Computed values

Formula  Symmetry  Case  Functional  Result
CdPbCl4  P2/m  -  DFT-LDA  mean electron effective mass 0.67 electron masses
GaAgCs2Cl6  P4/mmm  -  DFT (PBEsol)  density 4.122 g/cm³; mean distance to the nearest neighbour 2.662 Å; lattice constant a 5.042 Å; lattice constant c 10.40 Å; mean distance from the Ag site to its 4 nearest neighbours 2.521 Å
Mo7Ag  Im-3m  -  SCAN  volume 16 Å³ per atom
Pd2RhIr  C2/m  -2% uniaxial strain along [001]  MACE-MPA-0 (machine-learned potential)  volume 15 Å³ per atom